| Formula | Space group | Case | Theory | Remark | Result |
|---|---|---|---|---|---|
| ScZrSi | P4/nmm | (100) surface, 8.0 Å film | r2SCAN+rVV10 | - | surface energy σ 1.78 J m-2 |
| VRu3 | - | (111) film, about 9 Å thick, with Ir for the outermost Ru | GGA-PBEsol | doubtful | DOS within ~0.2 eV of E$_{F}$ 1.065 states/eV per atom |
| IrRh$_{4}$ | I4/m, #87 | (110) surface plane, 8.5-Å-thick slab | EV93 | - | workfunction 4.02 eV |
| Sn$_{5}$Se$_{4}$ | P2$_{1}$/c, #14 | neutral vacant tin site ($\mathrm{Va_{Sn}}$) (next to 3 Se and 3 Sn), 36-atom supercell, Sn-rich conditions | GGA-PBEsol | - | E$_{form}$ 0.98 eV |
| Ag$_{6}$NiF$_{8}$ | R$\bar{3}$, #148 | - | GGA-PBEsol | - | a-axis lattice constant 7.050 Å; lattice parameter c 13.90 Å |
| Al$_{6}$PAs$_{5}$ | Cm, #8 | (010) surface plane, 6.0-Å-thick slab | GGA-PBEsol | - | electron affinity 5.16 eV |
| Ti$_{5}$Ru | P6$_{3}$/mmc, #194 | (10$\bar{1}$0) surface plane, 9.4-Å-thick slab | HSE06 hybrid DFT | - | DOS within ~0.2 eV of E$_{F}$ 0.838 states/eV per atom |
| Cr$_{3}$Rh$_{4}$ | I4/mmm, #139 | (100) surface plane, 5.3-Å-thick slab | GGA-PBEsol | doubtful: the cells may differ in a second way, such as a distortion that only some of them made, so their differences needn't come from the stated change | DOS within ~0.2 eV of E$_{F}$ 1.229 states/eV per atom |